Simulation summary

Cd₃Hg₂S₅ in R3m, uniaxially strained by -3% along [0001], zero transverse strain by HSE → lowest zone-center optical phonon frequency (negative if imaginary) 22.12 cm⁻¹
TaPt₈ in I4/mmm, uniaxially strained by +1.6% along [100], zero transverse strain by EAM (force field) → lowest zone-center optical phonon frequency (negative if imaginary) 66.54 cm⁻¹